{"formula": "Ca4LaY3Zn4", "sg": "#8", "xc": "r2SCAN", "mean atomic volume [Å^3/atom]": 29}